Computed values

r²SCAN run on Ba2CuNiN2 in P21/m finished: max. atomic moment = 0.51 μ_B, saturation magnetization = 0.00 T, energy of the lowest non-ferromagnetic order relative to the ferromagnetic state = -24 meV per magnetic atom
r²SCAN run on rhombohedral Y3CNF2 in R-3m finished: total magnetic moment per atom = 0.00 μ_B/atom
r2SCAN+rVV10 run on RbPbBr3 in R-3 finished: density ρ = 4.40 g/cm^3, energy above the convex hull of competing phases = 51 meV atom⁻¹, cohesion energy = 3.07 eV atom⁻¹
r2SCAN+rVV10 run on hexagonal NbAs(10-11) surface in P-6m2 finished: surface energy γ = 2.18 J m⁻²
VASP (PBEsol) run on ZnTe, doped with 10^19.1 cm⁻³ Li and 10^19.5 cm⁻³ S, grown at 1000 °C with anion share 1 finished: log10 of the hole concentration in cm⁻³ = 19.58, acceptor ionisation energy = 0.0447 eV, log10 of the compensating charge concentration in cm⁻³ = 16.42, supersaturation expressed as a chemical potential difference = -0.322 eV
r2SCAN+U ΔSCF, scaled to measurement run on orthorhombic CsBaI3 in Cmcm finished: E_abs(Eu²⁺, lowest 4f→5d) = 2.92 eV, E_em(Eu²⁺, 5d→4f) = 2.76 eV
r2SCAN+rVV10 run on tetragonal Cu4TiS4 in I-42m finished: total magnetic moment per atom = 0.00 μ_B/atom
r²SCAN run on hexagonal BaZnOSe in P63mc finished: volume = 23.0 A^3/atom